Calculated properties

amorphous HfO2 with 6.7 OH per 100 Å² of surface, reaction HfCl4 → HfCl3* + Cl* at a full inhibitor layer of pivalic acid (bound by tBuCOOH + OH* → C5H9O2* + H2O; 3.3 per nm²), 1.19 nm² supercell by optB88-vdW//r2SCAN+rVV10 (remark: not checked against measurements; a product has no bond to the surface, and might desorb; a surface atom is drawn up, over an unknown barrier; one patch of a glass that a learned potential made) => energy change of reaction from isolated reactants to adsorbed products -0.32 eV